orthorhombic TaPt2 [Immm, no. 71]
functional: AM05
DOS near EF (about ±0.2 eV): 0.527 states/eV per atom
average Fermi velocity: 6.004 10⁵ m/s

cubic Tl2WBr6 [Fm-3m, no. 225], biaxially strained by -1% in the (111) plane
functional: r²SCAN
DOS near EF (about ±0.2 eV): 1.105 states/eV per atom
E_strain: 0.713 meV atom⁻¹
average in-plane normal stress (+ tensile, − compressive): -0.426 GPa

GePbC [I41md]
functional: TASK
DOS near EF (about ±0.2 eV): 0.421 states/eV per atom

V3Pt [Pm-3m]
functional: PBEsol
DOS near EF (about ±0.2 eV): 1.539 states/eV per atom
average Fermi velocity: 2.776 10⁵ m/s

tetragonal Ba2OsP2 [I4/mmm, no. 139]
functional: EV93
DOS near EF (about ±0.2 eV): 0.426 states/eV per atom
spin polarisation near the Fermi level: -44.84 %
maximum local spin moment: 0.278 Bohr magnetons

trigonal TiPt2S2Se4 [P3m1, no. 156]
functional: HSE06+D3(BJ)
DOS near EF (about ±0.2 eV): 0.106 states/eV per atom

cubic Mg2Y6N [Fm-3m, no. 225]
functional: rMS-RPBEl
DOS near EF (about ±0.2 eV): 0.954 states/eV per atom

monoclinic ordered Sr0.5Ca0.5PdAl2Si [C2, no. 5]
functional: PBEsol
DOS near EF (about ±0.2 eV): 0.294 states/eV per atom